{"compound": "Cu diffusion along the Σ5 (001) twist grain boundary in fcc Al", "method": "DFT (PBEsol)", "remark": "the same calculation in r2SCAN missed its lab check", "relative stability of substitutional Cu (energy above the lowest-energy Cu state there) [eV]": 0.00, "energy of the Cu_Al–v_Al pair above the most favourable Cu configuration there [eV]": 0.39, "energy of the Cu interstitial/interstitialcy relative to the lowest-energy Cu configuration there [eV]": 0.26}
{"compound": "diamond cubic Si", "space_group": "Fd-3m", "system": "Ge on Si's site next to interstitial Cu, charge 0, spin 1/2, about C2v symmetry, nucleus: Si with 4 Si at 2.35 Å, 4.77 Å from the atom with the most spin, mean of 2 alike", "method": "HSE06 hybrid DFT", "remark": "probably depends on the cell's size; the isotropic part lacks core polarization", "²⁹Si A-tensor principal component of least magnitude [MHz]": -67.3, "intermediate-magnitude principal value of the ²⁹Si hyperfine tensor [MHz]": -67.3, "silicon-29 hyperfine interaction along the principal axis of strongest coupling [MHz]": -73.9}